Calculated properties

With scalar-relativistic PBE0, we obtain for the Pt–Bi pair (neutral atoms, isolated) (pair energy minus the sum of the isolated-atom energies, lowest state found) (remark: not checked against measurements; lacks spin-orbit coupling, which matters here) an interaction energy (2 Å apart) of 0.648 eV, an interaction energy (2.2 Å apart) of -2.073 eV and an interaction energy (2.4 Å apart) of -2.681 eV.

With HSE, we obtain for a vacant oxygen site in HfO4Zr (space group Pc, no. 7) (polar orthorhombic phase, Hf and Zr in alternate (001) planes, charge +1, spin 1/2, on the O site with 1 Hf and 2 Zr at a mean 2.11 Å, about C1 symmetry, nucleus: O with 2 Zr at 2.14 to 2.15 Å and 2 Hf at 2.14 to 2.29 Å, 2.15 Å from the atom with the most spin) a principal ¹⁷O hyperfine value (smallest in size) of -11.3 MHz, a principal ¹⁷O hyperfine value (middle in size) of -11.3 MHz, a principal ¹⁷O hyperfine value (largest in size) of -17.4 MHz and a core-polarization part of the isotropic ¹⁷O hyperfine coupling of 1.37 MHz.

With ωB97M-V//ωB97X-D3(BJ), we obtain for the gas-phase dissociation SOBr⁺ → SBr + O⁺ (remark: not checked against measurements; unsure, as CCSD(T) disagrees) a dissociation energy at 0 K of 9.05 eV.

Calculations on an O atom (bonded to 4 Zn; 2.55 Å from the defect) at interstitial H (charge -1; as H on metal; nearest metals Zn at 1.7 Å, Zn at 1.7 Å, Zn at 2.6 Å, Zn at 2.6 Å and Zn at 2.7 Å) in amorphous In-Zn oxide (In:Zn = 1:3) with r²SCAN (remark: such values missed their lab check; a learned potential made the glass; usually not the lowest form at this charge) yield a quadrupole coupling C_Q of ¹⁷O of -1.33 MHz and a field-gradient asymmetry η of 0.75.

Calculations on the formation of the NbH3⁺/O⁻ ion pair in electron collisions with free Nb(O)H3 molecules with PBE0-D3(BJ)//ωB97X-D3(BJ) (remark: not checked against measurements) yield a thermochemical threshold energy at 0 K of 14.41 eV.

With PBEsol (partly with r2SCAN force constants) + T-matrix and Boltzmann transport, we obtain for silicon replacing nitrogen in wurtzite AlN (defects of charge -1 at 1 × 10²⁰ cm⁻³, no scattering by free electrons or holes) (remark: the same calculation in r2SCAN missed its lab check on dopants that give free carriers; the change in the bonds probably reaches beyond the atoms calculated) a mean phonon-defect scattering rate from the mass change alone (2 THz) of 0.037 ns⁻¹, a mean phonon-defect scattering rate from the mass change alone (3 THz) of 0.20 ns⁻¹, a mean phonon-defect scattering rate from the mass change alone (4 THz) of 0.71 ns⁻¹, a mean phonon-defect scattering rate from the mass change alone (6 THz) of 6.0 ns⁻¹, a mean phonon-defect scattering rate from the mass change alone (8 THz) of 12 ns⁻¹ and a mean phonon-defect scattering rate from the mass change alone (12 THz) of 8.8 ns⁻¹.

With r2SCAN on HSE06 geometries, we obtain for a tin–nitrogen defect pair (Sn_Si–N_Si) in diamond cubic Si (space group Fd-3m, no. 227) (charge 0, spin 1/2, about C3v symmetry, nucleus: N with 3 Si at 1.86 to 1.87 Å, part of the defect, 2.84 Å from the atom with the most spin) (remark: in a test radical the isotropic part was over 25% off the all-electron value) an isotropic ¹⁴N hyperfine coupling a of 84.0 MHz and an axial ¹⁴N hyperfine coupling b (A∥ = a + 2b) of 3.68 MHz.

Calculations on gaseous NF2Cl (name: chlorodifluoroamine) with ωB97X-D3(BJ) yield a harmonic wavenumber (mode 1 of 6 in ascending order) of 382 cm-1, a harmonic wavenumber (mode 2 of 6 in ascending order) of 404 cm-1, a harmonic wavenumber (mode 3 of 6 in ascending order) of 589 cm-1, a harmonic wavenumber (mode 4 of 6 in ascending order) of 753 cm-1, a harmonic wavenumber (mode 5 of 6 in ascending order) of 934 cm-1 and a harmonic wavenumber (mode 6 of 6 in ascending order) of 1012 cm-1.

With r2SCAN on HSE06 geometries, we obtain for a vacancy–boron defect pair (Va_Ga–B_Ga) in alpha-GaN (charge -1, spin 1, about C1 symmetry, nucleus: Ga with 4 N at 1.93 to 1.99 Å, 1.99 Å from the atom with the most spin) a quadrupole coupling eQVzz/h of ⁶⁹Ga of 16.9 MHz and a net spin on the atom (in its Voronoi cell) of -0.009 electrons.

With r2SCAN + T-matrix and Boltzmann transport, we obtain for aluminum replacing indium in bixbyite In2O3 (space group Ia-3, no. 206) (In site with S6 symmetry, neutral charge state, defect concentration 1 × 10²⁰ cm⁻³) (remark: this method missed its lab check) a mean phonon-defect scattering rate (0.5 THz) of 0.014 ns⁻¹, a mean phonon-defect scattering rate (1 THz) of 0.22 ns⁻¹, a mean phonon-defect scattering rate (1.5 THz) of 1.1 ns⁻¹, a mean phonon-defect scattering rate (2 THz) of 3.7 ns⁻¹, a mean phonon-defect scattering rate (3 THz) of 29 ns⁻¹ and a mean phonon-defect scattering rate (4 THz) of 34 ns⁻¹.

Calculations on the gas-phase dissociative ionization e⁻ + GaHEt2 → GaHEt + C2H5⁺ + 2 e⁻ with PBE0-D3(BJ)//ωB97X-D3(BJ) (remark: not checked against measurements) yield a thermochemical threshold energy at 0 K of 11.02 eV.

With scalar-relativistic LDA, we obtain for the Ne–Mg pair (neutral atoms, isolated) (CM-frame energies, classical scattering off the repulsive wall of the lowest electronic state found) (remark: not checked against measurements) a momentum-transfer cross section (at 100 eV) of 2.24 Å², a momentum-transfer cross section (at 300 eV) of 1.14 Å², a momentum-transfer cross section (at 1000 eV) of 0.462 Å² and a momentum-transfer cross section (at 3000 eV) of 0.184 Å².

With DFT-LDA, we obtain for polar orthorhombic (Pca21) HfO2 with Zr on 50% of the cation sites (no applied stress, Hf16Zr16O64 quasirandom supercell (one configuration), homogeneous reversal via polar-spacer layer interchange) (remark: not checked against measurements) an energy of the reversed state relative to the start, with the dopants left in place of 0.1 meV per formula unit and a spontaneous polarization (half the charge switched along c) of 56.7 μC/cm².

Calculations on substitutional V on the Ti site at the maximum of the generalized stacking fault energy (GSFE) curve for 1/3[-12-10] slip on the (10-10) plane in Ti (space group P63/mmc, no. 194) with RPBE on r2SCAN geometries (remark: not checked against measurements; this method finds another magnetic state) yield a segregation energy (on the site nearest the fault plane, negative if bound) of -0.102 eV.

Calculations on gaseous MgBr2 (name: magnesium dibromide) with r2SCAN-D4//ωB97X-D3(BJ) (remark: this method's mean absolute error is over its lab check's limit) yield a vertical ionization energy of 10.07 eV.

With HSE, we obtain for interstitial H in amorphous In-Ga oxide (In:Ga = 1:1) (180-atom sample no. 8, Fermi level at the conduction band minimum, against ½H2) (remark: a learned potential made the glass; not checked against measurements) a formation energy at the most stable site (charge +1) of -1.10 eV, a formation energy at the most stable site (charge -1, counting only the hydride at -1) of 1.11 eV and a formation energy at the most stable site (charge -1, as a hydroxyl beside two trapped electrons) of 0.88 eV.

Calculations on polar orthorhombic (Pca21) Hf0.5Zr0.5O2 with Gd on 6.25% of the cation sites, Sc on 6.25% of the cation sites and compensating vacancies on 3.12% of the O sites (stress-free, one quasi-random Hf14Zr14Gd2Sc2O62 cell, lowest unconstrained path found for polarization reversal in 32 formula units) with r2SCAN+rVV10 (remark: the polar phase is strongly distorted; 4f levels left out) yield a volume per cation site (at the transition state) of 34.00 Å³ and a calculated band gap (at the transition state) of 4.23 eV.

With rev-vdW-DF2, we obtain for tin replacing one aluminum atom in the outermost layer of the (110) surface of NiAl terminated by aluminum and nickel a height of Sn above the clean surface's top atoms of 0.45 Å, a displacement of Sn from the lattice site of 0.45 Å, a distance from Sn to the nearest Ni of 2.61 Å, a distance from Sn to the nearest Al of 2.96 Å, a Bader charge of Sn of 0.18 e and a largest displacement of a host atom of 0.06 Å.

With HSE, we obtain for manganese replacing magnesium in rock-salt MgO (global-minimum configuration found for each charge state) (remark: not checked against measurements) a relaxation volume (charge 0) of 3.7 Å³.

With HSE, we obtain for an iridium interstitial in m-HfO2 (total magnetic moment 1 μB for q = 0 and 0 μB for q = -1, metastable configuration at q = 0) (remark: one charge is never the lowest (negative U); such values missed their lab check) a relaxation energy (charge 0, from the geometry of charge -1) of 1.03 eV, a Huang Rhys factor (charge 0, from the geometry of charge -1) of 30, an effective phonon energy (charge 0, along the 0/-1 configuration coordinate) of 29 meV, a relaxation energy (charge -1, from the geometry of charge 0) of 1.12 eV, a Huang Rhys factor (charge -1, from the geometry of charge 0) of 31 and an effective phonon energy (charge -1, along the 0/-1 configuration coordinate) of 30 meV.

With r²SCAN, we obtain for Sn-substituted 4H-SiC (P63mc, dopant concentration 3.8×10²⁰ cm⁻³, 0.781% of Si positions) (neutral impurity under periodic boundary conditions, hexagonal-layer site surrounded by 4 C, site-symmetry group 3m, cell held at the undoped r2SCAN lattice, without spin-orbit coupling) (remark: the same calculation in HSE06 missed its lab check; another form is close in energy, and other methods may prefer it) a calculated change in the band gap on doping (between the host-like band edges) of 0.000 eV.

Calculations on one Kr atom in amorphous Al2O3 (at one cell's bottleneck, centred 1.73 Å from the nearest atom of the undisturbed glass, closest contact Kr to O 2.57 Å, at the transition state) with r2SCAN+rVV10 (remark: a learned potential made the glass; bonds of the glass change; the gas only turns or shifts at the saddle; one of the path's saddles is unconfirmed, so the barrier may be too low; a lower path may be missing) yield a Bader charge of Kr of -0.02 e, a largest displacement of an atom of the glass of 1.45 Å, a strain energy of the glass of 5.71 eV and a strain energy that stays once the gas is removed of 2.98 eV.

With ωB97M-V/SMD//B3LYP-D4 with 12 explicit outer waters plus a DLPNO-CCSD(T) correction found without them, we obtain for the equilibrium in water between reactants [Si(C2O4)(OH)3]⁻ + C2H2O4 and products [Si(C2O4)2(OH)(H2O)]⁻ + H2O (ligand, in any protonation state: oxalate) (remark: not checked against measurements, and ωB97M-V/SMD's mean absolute error on binding constants is 1.8 log units) a log10 of the equilibrium constant at 25 °C of 3.2.

Calculations on the gas-phase oxidative addition RhCl(PF3)2 + N2H4 → Rh(NH2)2Cl(PF3)2 with PBE0-D3(BJ)//ωB97X-D3(BJ) (remark: the same calculation in ωB97M-V missed its lab check on transition metals' reaction enthalpies; a species has a lower, rearranged form; the path may end in a higher isomer of the product; a species is a high-lying triplet, not what would really form) yield a reaction enthalpy at 298 K of -4.7 kJ/mol.